Simulation summary

compound	symmetry	method	result	observed
orthorhombic Ni$_2$LaCaSi$_4$	Amm2	optB88-vdW	volume 17.8 Å³/atom	-
trigonal MgP$_2$O$_6$	P$\bar{3}$1m	EV93	mean electronic relative permittivity 3.069; long-wavelength refractive index (mean over directions) 1.752; birefringence (extraordinary less ordinary index) -0.153	MgP2O6 (amorphous): refractive index = 1.4974 (at 546.06 nm, melt-quenched glass)